First-principles data

Task: estimate the AM05 result for a neutral missing hydrogen atom in B1 sodium hydride (54-atom cell).
Answer: total spin magnetic moment of the cell 1 Bohr magnetons and maximum site-projected spin moment 0.122 Bohr magnetons

Task: estimate the BLYP result for tungsten-site zinc in α-tungsten trioxide in P4/ncc, No. 130 (1 in 8) (remark: doubtful: a missing or small moment may come from starting with too little spin, or none).
Answer: total spin magnetic moment of the cell 0.000 Bohr magnetons and maximum site-projected spin moment 0.000 Bohr magnetons

Task: estimate the r²SCAN+rVV10 result for Pb substituting for Ag in CaAgSeCl in R-3m (1 in 8).
Answer: total spin magnetic moment of the cell 0.949 Bohr magnetons and maximum site-projected spin moment 0.108 Bohr magnetons

Task: estimate the DFT-r2SCAN result for scandium-site rhenium in 2H-ScCuO2 (25% Re).
Answer: total spin magnetic moment of the cell 2 Bohr magnetons and maximum site-projected spin moment 1.865 Bohr magnetons

Task: estimate the DFT-PBEsol result for lithium-site iron in ilmenite-type lithium niobate (1 in 8).
Answer: total spin magnetic moment of the cell 3 Bohr magnetons and maximum site-projected spin moment 3.140 Bohr magnetons

Q: What does r²SCAN+D3(BJ)-ATM give for antimony-site germanium (5-fold site) in a sheet of InSb2S4F (1 in 8)?
A: The total spin magnetic moment of the cell is 1 Bohr magnetons and the maximum site-projected spin moment is 0.223 Bohr magnetons.

Q: What does DFT-r2SCAN give for a neutral missing sulfur atom (next to 1 Hf and 2 Zr) in a sheet of ordered Hf0.5Zr0.5S2 (24-atom cell)?
A: The total spin magnetic moment of the cell is 1.988 Bohr magnetons and the maximum site-projected spin moment is 0.377 Bohr magnetons.

Task: estimate the DFT (LDA) result for neutral copper in an interstitial position in MnSn4Te5 in I4, No. 79 (30-atom cell) (remark: not the ground state; doubtful: the moment doesn't fit the electron count, so bands are partly filled on this k-mesh).
Answer: total spin magnetic moment of the cell 14.83 Bohr magnetons and maximum site-projected spin moment 4.576 Bohr magnetons